Simulation summary

Q: What does SOGGA give for ZnRh₃Ca₂ [R3̄m]?
A: The formation energy is -0.37 eV/atom.

Task: estimate the DFT-LDA result for AlMn₂WB₄ [Pmmm] (remark: doubtful: it includes the strain energy of another functional's geometry).
Answer: formation energy -0.38 eV/atom

Task: estimate the PET-OMat-S (machine-learned potential) result for SnInAu [C2/m].
Answer: formation energy -0.15 eV/atom

Q: What does MACE-MPA-0+D3(BJ) (machine-learned potential) give for Ca3ScNP2 [Immm]?
A: The formation energy is -1.33 eV/atom.

Q: What does rVV10 give for C₂₄H₂₀ClNO₂S₂ [P1̄]?
A: The formation energy is -0.14 eV/atom.

Q: What does DFT (PBEsol) give for Ba2AgPd3Zn4 [C222]?
A: The formation energy is -0.39 eV/atom.

Q: What does rMS-RPBEl give for InAl3N3Sb [P3m1] (remark: doubtful: it includes the strain energy of another functional's geometry)?
A: The formation energy is -0.81 eV/atom.

Task: estimate the DFT-LDA result for Cd3ZnS3Te [Amm2] (remark: doubtful: it includes the strain energy of another functional's geometry).
Answer: formation energy -0.43 eV/atom

Task: estimate the DFT (PBEsol) result for Mg3Hg2S4Te [Imm2].
Answer: formation energy -0.83 eV/atom

Task: estimate the LAK result for Al₂Ga₃P₄Sb [Cm] (remark: doubtful: it includes the strain energy of another functional's geometry).
Answer: formation energy -0.53 eV/atom

Q: What does DFT (r2SCAN) give for SnCoAl₂ [P6₃/mmc]?
A: The formation energy is 0.01 eV/atom.

Task: estimate the hybrid DFT (HSE06) result for Ni₉YLa₂ [R3̄m] (remark: doubtful: it includes the strain energy of another functional's geometry).
Answer: formation energy -0.26 eV/atom

Q: What does DFT (PBEsol) give for AgCo [P4/nmm]?
A: The formation energy is 0.22 eV/atom.

Task: estimate the DFT (PBEsol) result for SnW₃ [Pm3̄n].
Answer: formation energy 0.32 eV/atom

Task: estimate the DFT (PBEsol) result for Cu₂SrGeS₄ [I4̄2m].
Answer: formation energy -0.79 eV/atom

Q: What does SCAN+rVV10 give for CO₂ phase III?
A: The formation energy is -1.36 eV/atom.

Task: estimate the revTPSS result for CuCo₃Nb₂ [R3̄m] (remark: doubtful: it includes the strain energy of another functional's geometry).
Answer: formation energy -0.04 eV/atom

Q: What does rVV10 give for CoTaS₅ [Cmcm]?
A: The formation energy is -0.66 eV/atom.

Q: What does rVV10 give for ZrTaSnSe6 [Cm]?
A: The formation energy is -0.76 eV/atom.

Task: estimate the SevenNet-l3i5 (machine-learned potential) result for ZnAu₆Ti [P4/mmm].
Answer: formation energy -0.19 eV/atom

Q: What does PET-OMat-S (machine-learned potential) give for VMnCo4Ga2 [R3m] (R3m order with 25% unlike pairs)?
A: The formation energy is -0.24 eV/atom.

Q: What does DFT (PBEsol) give for Pb₅Se₅S [C2/m]?
A: The formation energy is -0.38 eV/atom.

Task: estimate the PET-OMat-S (machine-learned potential) result for V₈N [P4₂/mnm].
Answer: formation energy -0.33 eV/atom

Task: estimate the DFT (r2SCAN) result for PdPtBa₂Si₄ [Amm2].
Answer: formation energy -0.69 eV/atom

Task: estimate the DFT (r2SCAN) result for Hf2FeSi2 [C2/m] (remark: doubtful: it includes the strain energy of another functional's geometry).
Answer: formation energy -0.74 eV/atom

Task: estimate the DFT (r2SCAN) result for HgAgLiSiS₄ [Pc] (remark: doubtful: it includes the strain energy of another functional's geometry).
Answer: formation energy -0.71 eV/atom

Q: What does vdW-DF-C09 give for Pb₂Sn₂SeTe₃ [P3m1] (remark: doubtful: it includes the strain energy of another functional's geometry)?
A: The formation energy is -0.17 eV/atom.

Task: estimate the DFT (r2SCAN) result for Pt3Cu3Al2 [Pmmm].
Answer: formation energy -0.62 eV/atom

Task: estimate the DFT (PBEsol) result for Ti2TaNbCu2Al10 [I4/mmm].
Answer: formation energy -0.25 eV/atom

Q: What does PET-OMAD-S (machine-learned potential) give for Sn₂CuAs₃ [Cc]?
A: The formation energy is -0.04 eV/atom.

Task: estimate the DFT (r2SCAN) result for Cr5Mo4Fe [P4/mmm] (remark: doubtful).
Answer: formation energy 0.26 eV/atom

Q: What does DFT (r2SCAN) give for Co₄CaSrC₄ [I422]?
A: The formation energy is 0.17 eV/atom.